BN [F-43m], interstitial Fe, charge -1, 1 unpaired electron, no free-carrier scattering, 1e20 defects/cm³
functional: HSE06 (partly with r2SCAN force constants) + T-matrix and Boltzmann transport
remark: the same calculation in r2SCAN missed its lab check on dopants that give free carriers; the defect's scattering is probably a little low; leaves out scattering by the defect's spin or reorientation; may not be converged in the phonon mesh; from a small supercell, whose images affect the defect strongly
suppression of the phonon thermal conductivity at 300 K: 73 %
defect contribution to the thermal resistivity at 300 K: 3.0 m K/kW

zinc blende ZnTe, Si on the Zn site, neutral, Si relaxed off the site, like an interstitial beside a vacancy, 1e20 defects/cm³
functional: r2SCAN + T-matrix and Boltzmann transport
remark: this method missed its lab check
suppression of the phonon thermal conductivity at 300 K: 44 %
defect contribution to the thermal resistivity at 300 K: 44 m K/kW

wurtzite InN [P63mc], C on In's site, charge +1, C relaxed off the site, no free-carrier scattering, 1e20 defects/cm³, averaged over directions
functional: r2SCAN + T-matrix and Boltzmann transport
remark: this method missed its lab check on dopants that give free carriers; the defect's scattering is probably a little low
suppression of the phonon thermal conductivity at 300 K: 78 %
defect contribution to the thermal resistivity at 300 K: 31 m K/kW

indium gallium zinc oxide (ZnInGaO4) [R3m], K on the In site, ordered model, charge -2, no free-carrier scattering, 1e20 defects/cm³, averaged over directions
functional: HSE06 (partly with r2SCAN force constants) + T-matrix and Boltzmann transport
remark: the same calculation in r2SCAN missed its lab check on dopants that give free carriers; the defect's scattering is probably a little low; the real, disordered material conducts heat much less well; probably a little high, from the phonon mesh
suppression of the phonon thermal conductivity at 300 K: 13 %
defect contribution to the thermal resistivity at 300 K: 6.1 m K/kW

zinc-blende InAs [F-43m], interstitial Al, charge +3, no free-carrier scattering, 1e20 defects/cm³
functional: PBEsol (partly with r2SCAN force constants) + T-matrix and Boltzmann transport
remark: the same calculation in r2SCAN missed its lab check on dopants that give free carriers; the defect's scattering is probably a little low; the host's gap nearly or wholly closes in this functional
suppression of the phonon thermal conductivity at 300 K: 44 %
defect contribution to the thermal resistivity at 300 K: 38 m K/kW

4H-silicon carbide [P63mc], K on the C site, 4H polytype, hexagonal (h) C site, charge +1, 2 unpaired electrons, no free-carrier scattering, 1e20 defects/cm³, averaged over directions
functional: PBEsol (partly with r2SCAN force constants) + T-matrix and Boltzmann transport
remark: the same calculation in r2SCAN missed its lab check on dopants that give free carriers; the defect's scattering is probably a little low; leaves out scattering by the defect's spin or reorientation; from a small supercell, whose images affect the defect strongly; sensitive to a small gap between the defect's levels
suppression of the phonon thermal conductivity at 300 K: 67 %
defect contribution to the thermal resistivity at 300 K: 4.7 m K/kW

zinc-blende ZnSe [F-43m], vacancy on Se's site, charge +2, no free-carrier scattering, 1e20 defects/cm³
functional: PBEsol (partly with r2SCAN force constants) + T-matrix and Boltzmann transport
remark: the same calculation in r2SCAN missed its lab check on dopants that give free carriers; the defect's scattering is probably a little low; a lower structure may have been missed; this charge state may not be the stable one
suppression of the phonon thermal conductivity at 300 K: 49 %
defect contribution to the thermal resistivity at 300 K: 53 m K/kW